Calculated properties

LDA gives SrAgSCl in P4/nmm (remark: doubtful) a mean electronic dielectric constant ε∞ of 6.054 and a polarization-averaged long-wavelength refractive index of 2.461.